α-cristobalite SiO2(101) surface with 4.9 single silanol groups per nm², band of the bend of OH bonded to La and Si (one mode per cell) at the reacting site after the step La-O-H* + Hf(NMe2)4 → La-O-Hf(NMe2)3* + HNMe2 (earlier: LaCp3 binds at O-H and loses Cp as CpH, then H2O replaces the grafted group's Cp with OH, releasing CpH (twice)), lateral cell size 1.6 nm²
functional: r²SCAN+rVV10
remark: not checked against measurements; other bonds also changed, which the equation doesn't show; the product may have lower forms
infrared intensity (per cell, field normal to the surface): 4.5 km/mol

amorphous HfO2 with 6.7 OH per nm², C atom (bonded to O and 2 C; one of 2 alike) of intact adsorbed acetylacetone (enol), coverage 0.84 per nm²
functional: HSE06 ΔSCF on r²SCAN+rVV10 geometries
remark: not checked against measurements; one small patch, and a learned potential made the glass; less sure, as electrons probably drifted into a level that the hole pulls down
core-level C 1s binding-energy shift (relative to C bonded to O and 2 C in gaseous Hacac, C-O 1.25 Å, C-C 1.43 to 1.50 Å): -0.45 eV